Calculated properties

ScCu2GaO4 (P-3m1), at 6 GPa; MACE-MPA-0+D3(BJ) (machine-learned potential); average volume per atom: 11.6 Å^3/atom
CdGe2Te3 (P-3m1); r²SCAN; average volume per atom: 27.2 Å^3/atom